According to DFT (PBEsol), a (110) slab of inverse Heusler Fe2CoSi (7.8 Å thick film) has an electron work function of 4.95 eV.
At the HSE06 hybrid DFT level, a (010) slab of Ca2Zn3In (space group #8) (6.8 Å thick film) shows an electron work function of 3.65 eV.
According to r2SCAN meta-GGA, a (100) slab of Ba2As (about 10 Å thick, with strontium in place of the outermost barium) has an electron work function of 2.04 eV.
At the HSE06+D3(BJ) level, a two-dimensional (2D) nanosheet of V3S2 (space group #139) (layer count 2) shows an electron work function of 4.28 eV.
According to DFT-LDA, a (100) slab of YGe3 (space group #63) (10.0 Å thick film) has an electron work function of 4.24 eV.
At the HISS level, a (11-20) slab of CaYPt4Sn2 (space group #187) (9.0 Å thick film) shows an electron work function of 4.14 eV.
According to r2SCAN meta-GGA, the (100) surface of LaPt2B2C (space group I4/mmm) (7.7 Å film) has an electron work function of 4.03 eV.
At the r2SCAN meta-GGA level, a (100) slab of Nb2Si (space group #140) (12.3 Å thick film) shows an electron work function of 3.59 eV.
At the AM05 level, a (100) slab of Sc2Pd2Ga (space group #71) (6.4 Å thick film) shows an electron work function of 3.62 eV.
According to HSE06 hybrid DFT, the (110) surface of ScRhCoIn (space group F-43m) (11.0 Å film) has an electron work function of 4.05 eV.
According to HSEsol, the (110) surface of Hf2Nb2Zn (space group I4/mmm) (7.0 Å film) has an electron work function of 4.47 eV.
According to DFT (PBEsol), a (11-20) slab of YScAu2Ge2 (space group #156) (4.4 Å thick film) has an electron work function of 4.30 eV.
At the DFT-LDA level, a two-dimensional (2D) nanosheet of TaPtSe3Te (space group #8) (layer count 3) (remark: doubtful) shows an electron work function of 4.58 eV.
At the DFT (PBEsol) level, a (101) slab of WRu5Al4 (space group #123) (11.7 Å thick film) shows an electron work function of 4.08 eV.
At the DFT (PBEsol) level, a (10-10) slab of ordered Zr0.5Ti0.5N (space group #164) (6.3 Å thick film) shows an electron work function of 3.84 eV.
At the r²SCAN+SOC level, a (010) slab of MgPtPd4 (space group #65) (17.4 Å thick film) shows an electron work function of 4.89 eV.